{"formula": "bixbyite yttrium oxide", "case": "substitutional N impurity at the O site paired with a substitutional Ca impurity at the Y site, charge +1, spin 1/2, on the Y site with 6 O at a mean 2.28 Å, about C1 symmetry, nucleus: Y with 6 O at 2.24 to 2.35 Å, 5.01 Å from the atom with the most spin", "xc": "PBEsol on HSE06 geometries", "net spin on the atom (in its Voronoi cell) [electrons]": 0.001}
{"formula": "amorphous phase of Ta₂O₅", "case": "reaction Ta-O + HCl → Ta-Cl + H-O of one molecule with one Ta-O bond, one scissile bond of 2.01 Å selected for a low-lying transition state, with 5 O around the target Ta and 3 Ta around the leaving O, whose other bonds are at 100° and 141° to it", "xc": "r2SCAN on r2SCAN+rVV10 geometries", "remark": "barely checked against measurements; a learned potential made the glass; probably about 0.2 eV too low, to judge by coupled cluster on molecules; the search is unsure in glasses with a metal; the attacked bond doesn't fully break", "transition-state energy (relative to the free gas and the empty glass) [eV]": 0.69, "activation barrier (from the molecule's lowest state beside the bond) [eV]": 0.27}